Computed values

| formula | symmetry | case | theory | remark | result |
|---|---|---|---|---|---|
| L21 ZrAu2In | - | neutral Au-on-Zr antisite (Au_Zr), 32 atoms per supercell, pure elements as reference | HSE06 | doubtful: it includes the strain energy of another functional's geometry | formation energy 2.08 eV |
| La3CoAl3Si2 | P-62m | (10-10) surface, 6.1 Å film | r2SCAN+rVV10 | - | work function 3.05 eV |
| In2AlPAs2 | #156 | substitutional Sb on the As site (Sb_As) (site 3 of 4), sublattice concentration 1/16 | HSE06 | - | computed widest gap near the Fermi level 0.961 eV; computed gap between filled and empty levels 0.961 eV |
| IrSn | #164 | substitutional Zn on the Sn site (Zn_Sn), sublattice concentration 1/18 | MACE-MPA-0 (machine-learned potential) | - | substitution energy 1.08 eV |
| Cr2Co3Ir3 | Fmmm | - | GGA-PBEsol | doubtful | magnetic moment 0.03 μB per atom |
| SnGe3Se3Te | #160 | - | r²SCAN | - | electron effective mass 0.24 electron masses |
| LaAgGa2Al | #119 | - | HSE06 | doubtful: it includes the strain energy of another functional's geometry | formation energy -0.59 eV per atom |
| Ti3CrC4 | #166 | substitutional Mo on the Ti site (Mo_Ti) (site 2 of 2), sublattice concentration 1/12 | GGA-PBEsol | doubtful: the cells may differ in a second way, such as a distortion that only some of them made, so their differences needn't come from the stated change | substitution energy 1.20 eV |